According to AM05, Sc$_{5}$Y$_{3}$S$_{8}$ in R-3m has an average DOS within approximately ±0.4 eV of the Fermi level of 0.517 states/eV per atom. According to HSE, AlB$_{2}$As$_{3}$ in P3m1 has a theoretical width of the largest electronic gap close to E$_{F}$ of 0.988 eV and a theoretical energy separation between the highest filled and lowest empty states of 0.988 eV. According to GGA-PBEsol, the (11-20) surface of Cr$_{2}$SbTe$_{6}$ in P-31m (film thickness 14.0 Å) (remark: not the ground state) has a work function of 4.84 eV. At the r²SCAN+SOC level, neutral H at an interstitial site in Pd$_{6}$Ba$_{2}$BAs in C2/m (30-atom host supercell) shows an average DOS within approximately ±0.4 eV of the Fermi level of 0.460 states/eV per atom.